Computed values

formula	space group	system	theory	remark	result
SrMg2Bi2	I4/mmm, no. 139	+1% biaxial strain in the (001) plane	PBEsol	without LO-TO splitting	ω_max(Γ) 236 1/cm
Ba2Cd4P2SbAs	I4mm, no. 107	-	LAK	doubtful: it includes the strain energy of another functional's geometry	formation energy -0.59 eV atom⁻¹
Au2In2SnSb	R3m, no. 160	-	PET-OMAD-S (machine-learned potential)	without LO-TO splitting	ω_max(Γ) 128 1/cm
In4AlN2Sb3	R3m, no. 160	-	HSE12s	doubtful	N(E) within ~0.2 eV of E_F 0.148 states/eV per atom
VCo2Zn	P4/mmm, no. 123	-	PBEsol	without LO-TO splitting	ω_max(Γ) 293 1/cm
Ba2Nb2O7	C2/m, no. 12	-	BEEF-vdW	-	lowest optical phonon frequency at Γ (imaginary shown as negative) 54.35 1/cm
ZrGeSb	P4/nmm	+2% uniaxial strain along [001], other dimensions held	PBEsol	-	N(E) within ~0.2 eV of E_F 0.339 states/eV per atom; total energy per atom referenced to zero strain 5.474 meV/atom; uniaxial stress (tension positive) 4.094 GPa
AuCuSc2Te4	I-42m, no. 121	-	r2SCAN	without LO-TO splitting	ω_max(Γ) 240 1/cm
Ca4BaTe5	I4/mmm, no. 139	on the lattice of Ca4PbTe5	r2SCAN	-	average distance from each atom to its closest neighbor 3.139 Å; ⟨d⟩ from the Ba site to its 6 NNs 3.266 Å
SbBP2	P3m1, no. 156	-	HSE06	without LO-TO splitting	ω_max(Γ) 696 1/cm
ZrTiAs	I4/mmm, no. 139	-	PBEsol	-	N(E) within ~0.4 eV of E_F 0.611 states/eV per atom
SbSeCl	P3m1, no. 156	-	rev-vdW-DF2	without LO-TO splitting	ω_max(Γ) 219 1/cm
Mg2CdZnSe4	Cm, no. 8	+0.8% biaxial strain in the (001) plane	r2SCAN	-	lowest optical phonon frequency at Γ (imaginary shown as negative) 45.79 1/cm; mean electronic dielectric constant ε_∞ 5.189; isotropically averaged refractive index n(λ → ∞) 2.278
BiInSe3	R3m	-	vdW-DF2	without LO-TO splitting	ω_max(Γ) 167 1/cm
Sb2Te2O7	C2/m, no. 12	-	HSE06	doubtful	electron effective mass 1.19 m_e
La3CuSnSe7	P6_3, no. 173	-1.2% biaxial strain in the (0001) plane	MACE-MPA-0 (machine-learned potential)	-	total energy per atom referenced to zero strain 1.124 meV/atom; mean in-plane stress σ_∥ (positive = tensile) -0.513 GPa
orthorhombic OsB2	Pmmn	at 3 GPa	rMS-RPBEl	-	N(E) within ~0.2 eV of E_F 0.198 states/eV per atom
Be2Zn3CdSe2S2Te2	P1	-	r2SCAN	-	static dielectric constant 10.0
RbAgTe	P63/mmc	-	PBEsol	-	reciprocal of the direction-averaged inverse hole effective mass 0.111 m_e; VRH shear modulus G 15.67 GPa; aggregate Young's modulus Y (VRH) 39.37 GPa; C11 73.33 GPa; C12 32.79 GPa
Cs2Al2Sb2S	C2/m, no. 12	-	r2SCAN	-	reciprocal of the direction-averaged inverse hole effective mass 0.430 m_e
BeMg3Se4	I-42m, no. 121	-	PET-MAD-S 1.6 (machine-learned potential)	-	VRH shear modulus G 23.48 GPa; aggregate Young's modulus Y (VRH) 61.44 GPa; C11 73.70 GPa; C12 42.53 GPa; C13 44.34 GPa; C33 70.90 GPa
Mg2SnGe2O8	C2/m, no. 12	-	SevenNet-l3i5 (machine-learned potential)	-	formation energy -1.95 eV atom⁻¹
CsNaCdO2	C2/m	-	CAM-B3LYP	without LO-TO splitting	ω_max(Γ) 475 1/cm
Cu2ZnPbSe4	I-42m, no. 121	-	PBEsol	-	lowest optical phonon frequency at Γ (imaginary shown as negative) 53.25 1/cm
NbRuAs	F-43m, no. 216	-	LDA	doubtful: the gap is so narrow that the bands may be inverted	reciprocal of the direction-averaged inverse hole effective mass 0.606 m_e
ScAlGe	I4/mmm, no. 139	-	r2SCAN	-	atomic volume 17.9 Å3/atom
ZnGeSe2	R3m	-	rev-vdW-DF2	without LO-TO splitting	ω_max(Γ) 220 1/cm
InGaAlP3	P6_3mc, no. 186	-	r2SCAN	-	atomic volume 22.1 Å3/atom
Sn4SiGe3	Cm, no. 8	+0.5% uniaxial strain along [001]	GFN1-xTB (tight binding)	-	total energy per atom referenced to zero strain 0.123 meV/atom; uniaxial stress (tension positive) 0.293 GPa
BiSF	P6_3mc, no. 186	-	LDA	-	formation energy -1.28 eV atom⁻¹
YScAg2S4	Cmm2	-	r2SCAN	-	calculated band-gap energy 1.27 eV
Ga2Al2B2Sb5P	C2, no. 5	-	PBEsol	-	formation energy 0.16 eV atom⁻¹